Formula	Symmetry	Case	Functional	Result
CdHgSe2	P-4m2	-1% biaxial strain in the (001) plane	PET-OMAD-S (machine-learned potential)	elastic strain energy 0.704 meV per atom; average in-plane stress (tensile positive) -0.393 GPa
α-Ga2O3	R-3c	+4.5% shear strain between [0001] and [1-100]	PBEsol	elastic strain energy 4.921 meV per atom; stress in shear 3.555 GPa
AlIn5PSb5	Cm	-1% uniaxial strain along [100]	LDA	elastic strain energy 0.449 meV per atom; axial stress under uniaxial loading (tensile positive) -0.441 GPa
Zn3MgO4	R3m	-0.5% biaxial strain in the (10-10) plane	PET-OMAD-S (machine-learned potential)	elastic strain energy 0.348 meV per atom; average in-plane stress (tensile positive) -0.929 GPa